Simulation summary

Compound	Space group	Theory	V/N [Å3/atom]
AuScBa2O6	Fm-3m	DFT-r2SCAN	13.7